Q: What does PBEsol give for a sheet of Td-IrTaTe4 (2-layer slab)?
A: The electron work function is 4.32 eV.

Q: What does PBEsol give for rhombohedral C2NbSi (space group R3m, No. 160)?
A: The electronic density of states near the Fermi level (within about 0.4 eV) is 0.398 states/eV per atom.

Task: estimate the B3LYP result for Sc2AlInN4 (space group Cm).
Answer: calculated bandgap 2.91 eV

Q: What does PBEsol give for L21 Co2GeNi?
A: The a-axis lattice constant is 5.605 Å, the density ρ is 9.399 g/cm3, the mean distance to the closest neighbouring atom is 2.427 Å and the minimum atomic pair distance r_min is 2.427 Å.